DFT results

LaAs2 (P21/m)
functional: HSE06
calculated VBM–CBM gap: 0.00 eV

tetragonal Cu1 In1 Se4 Si1 (I-4, tetragonal)
functional: LDA
calculated VBM–CBM gap: 0.93 eV